Q: What does PBEsol ΔSCF on r2SCAN+rVV10 geometries give for a surface Co atom (bonded to H and 7 Si; 0.6 Å below the adsorbate-free surface's top heavy atom) beside reacted H2S (split into SH (on Co and Si) and H (on Co)) on pristine CoSi2(111) terminated by a complete Si–Co–Si triple layer (coverage 0.91 per nm²) (remark: its lab check passed, but had no case like this; its calibration, in a metal, may not carry over; other products may be lower)?
A: The binding energy of the Co 2p3/2 photoemission line (zero at the Fermi level, calibrated using one measured line) is 778.58 eV.